First-principles data

Task: estimate the transition-state theory on optB88-vdW//r²SCAN+rVV10 result for the reaction Mo(PhEt)2 → Mo(PhEt)* + PhEt (Mo(PhEt)2 = bis(ethylbenzene)molybdenum) on amorphous HfO₂ with 6.7 OH per 100 Å² of surface (1.19 nm² cell, gas at 10 Pa) (remark: r2SCAN+rVV10 missed its lab check on sticking probabilities; a lower path may exist; an approximate top, which may be no true saddle; crowded by its periodic images; its electronic state is in doubt; one patch of a glass that a learned potential made; the saddle covers only part of the step; with estimated vibrations).
Answer: Arrhenius parameter Ea for the rate constant from the adsorbed state at 250 °C 2.00 eV, log k (base 10, k in s⁻¹) for the surface reaction from the adsorbed state at 250 °C -7.4, log10 of the reverse rate constant in s⁻¹ at 250 °C 4.3 and log10 γ (γ = reaction probability per collision) at 250 °C -11.7

Q: What does transition-state theory on rev-vdW-DF2//r²SCAN+rVV10 give for the reaction Ru(tmm)(CO)3 → Ru(tmm)(CO)2* + CO* (Ru(tmm)(CO)3 = tricarbonyl(trimethylenemethane)ruthenium) at a full inhibitor layer of iodoethane (bound by EtI → C2H5* + I*; 1.7 per nm²) on clean TiN (100) facet (1.78 nm² cell, gas at 10 Pa) (remark: not checked against measurements; an unconfirmed saddle; its electronic state is in doubt; with estimated vibrations)?
A: The Arrhenius parameter Ea for the rate constant from the adsorbed state at 250 °C is 1.14 eV, the log k (base 10, k in s⁻¹) for the surface reaction from the adsorbed state at 250 °C is 2.1 and the lg(rf / s⁻¹) per site, reverse reaction excluded, T = 250 °C is -2.7.

Task: estimate the transition-state theory on optB88-vdW//r²SCAN+rVV10 result for the reaction O-H* + HfCp(NMe2)3 → O-Hf(C5H5)(NMe2)2* + HNMe2 (HfCp(NMe2)3 = (cyclopentadienyl)tris(dimethylamido)hafnium) on hydroxylated α-cristobalite SiO₂(101) (4.9 single silanols/nm²) (1.63 nm² cell, gas at 10 Pa) (remark: r2SCAN+rVV10 missed its lab check on sticking probabilities; a lower path may exist).
Answer: Arrhenius parameter Ea for the rate constant from the adsorbed state at 250 °C 0.05 eV, log k (base 10, k in s⁻¹) for the surface reaction from the adsorbed state at 250 °C 12.3, log10 of the reverse rate constant in s⁻¹ at 250 °C 5.4 and log10 γ (γ = reaction probability per collision) at 250 °C 0.0

Q: What does transition-state theory on HSE06-D3(BJ)//r²SCAN+rVV10 give for the reaction MoH(MeCp)(CO)(NO)* + H2 → MoH2(CO)(NO)* + MeCpH on Si(100)-(2×1), with one H on each dimer atom, carrying the product of Mo(MeCp)(CO)2(NO) → Mo(MeCp)(CO)(NO)* + CO (1.18 nm² cell, gas at 10 Pa) (remark: not checked against measurements; a lower path may exist)?
A: The Arrhenius parameter Ea for the rate constant from the adsorbed state at 250 °C is 1.55 eV, the log k (base 10, k in s⁻¹) for the surface reaction from the adsorbed state at 250 °C is -5.9 and the lg(rf / s⁻¹) per site, reverse reaction excluded, T = 250 °C is -12.7.

Task: estimate the transition-state theory on rev-vdW-DF2//r²SCAN+rVV10 result for the reaction [C6H6N]* + Hf(MeCp)2Me2 → Me* + [C6H6N]Hf(MeCp)2Me (Hf(MeCp)2Me2 = dimethylbis(methylcyclopentadienyl)hafnium) at a full inhibitor layer of aniline (bound by aniline → C6H6N* + ½ H2; 5.4 per nm²) on bare Cu(111) (1.48 nm² cell, gas at 10 Pa) (remark: not checked against measurements; a surface atom is drawn up, over an unknown barrier; an inhibitor lifts off the surface, over an unknown barrier; an unconfirmed saddle; with estimated vibrations).
Answer: Arrhenius parameter Ea for the rate constant from the adsorbed state at 250 °C 1.58 eV, log k (base 10, k in s⁻¹) for the surface reaction from the adsorbed state at 250 °C -3.0, log10 of the reverse rate constant in s⁻¹ at 250 °C 7.4 and log10 γ (γ = reaction probability per collision) at 250 °C -18.1

Q: What does transition-state theory on r²SCAN+rVV10 give for the reaction [C4H11O3Si]H* + HfCp(NMe2)3 → [C4H11O3Si]Hf(C5H5)(NMe2)2* + HNMe2 (HfCp(NMe2)3 = (cyclopentadienyl)tris(dimethylamido)hafnium) at a full inhibitor layer of butyltrihydroxysilane (bound by Si(nBu)(OH)3 → SiC4H11O3* + ½ H2; 5.1 per nm²) on clean Ru(0001) surface (1.57 nm² cell, gas at 10 Pa) (remark: not checked against measurements; from a constrained structure, not a true saddle; with estimated vibrations)?
A: The Arrhenius parameter Ea for the rate constant from the adsorbed state at 250 °C is 3.68 eV, the log10 of the pre-exponential factor for the reaction from the adsorbed state in s⁻¹ at 250 °C is 8.4, the log k (base 10, k in s⁻¹) for the surface reaction from the adsorbed state at 250 °C is -27.1 and the log10 γ (γ = reaction probability per collision) at 250 °C is -40.5.

Task: estimate the transition-state theory on r²SCAN+rVV10 result for the reaction MoO2Cl2 → MoO2Cl* + Cl* at a full inhibitor layer of pyridine (bound by pyridine → C5H4N* + ½ H2; 4.2 per nm²), less one molecule per cell, on clean Pt(111) surface (1.67 nm² cell, gas at 10 Pa) (remark: not checked against measurements; with estimated vibrations).
Answer: Arrhenius parameter Ea for the rate constant from the adsorbed state at 400 °C 0.10 eV, log10 of the pre-exponential factor for the reaction from the adsorbed state in s⁻¹ at 400 °C 13.2, log k (base 10, k in s⁻¹) for the surface reaction from the adsorbed state at 400 °C 12.5, log10 of the reverse rate constant in s⁻¹ at 400 °C 11.2 and lg(rf / s⁻¹) per site, reverse reaction excluded, T = 400 °C 4.2

Task: estimate the transition-state theory on r²SCAN+rVV10 result for the reaction Ru(EtCp)2 → C14H17Ru* + H* (by C-H scission, on the surface's metal atoms; Ru(EtCp)2 = bis(ethylcyclopentadienyl)ruthenium) at a full inhibitor layer of (dimethylamino)trimethylsilane (bound by SiMe3(NMe2) → SiC3H9* + C2H6N*; 1.2 per nm²) on W(110), with half a layer of O in threefold hollows (2×1) (1.70 nm² cell, gas at 10 Pa) (remark: not checked against measurements; with estimated vibrations).
Answer: Arrhenius parameter Ea for the rate constant from the adsorbed state at 250 °C 1.30 eV, log10 of the pre-exponential factor for the reaction from the adsorbed state in s⁻¹ at 250 °C 13.5, log k (base 10, k in s⁻¹) for the surface reaction from the adsorbed state at 250 °C 0.9, log10 of the reverse rate constant in s⁻¹ at 250 °C 5.6 and log10 γ (γ = reaction probability per collision) at 250 °C -7.9

Q: What does transition-state theory on rev-vdW-DF2//r²SCAN+rVV10 give for the reaction O-H* + MoO2Cl2 → O-MoO2Cl* + HCl at a full inhibitor layer of acetylacetone (enol) (bound by Hacac + OH* → C5H7O2* + H2O; 3.6 per nm²), less one molecule per cell, on amorphous Al₂O₃ with 7.2 OH per 100 Å² of surface (1.11 nm² cell, gas at 10 Pa) (remark: not checked against measurements; from a constrained structure, not a true saddle; one patch of a glass that a learned potential made; the slab has a lower form; the top may be a constrained point on the way into the layer; with estimated vibrations)?
A: The Arrhenius parameter Ea for the rate constant from the adsorbed state at 400 °C is 0.27 eV, the log k (base 10, k in s⁻¹) for the surface reaction from the adsorbed state at 400 °C is 9.3 and the log10 γ (γ = reaction probability per collision) at 400 °C is -6.0.